First-principles data

BiLaO2Cl2 in Imma by r2SCANh -> net magnetization 0.00 Bohr magnetons per atom